{"compound": "La2GaSi5", "space_group": "Amm2", "method": "PET-MAD-S 1.6 (machine-learned potential)", "volume [Å^3/atom]": 19.8}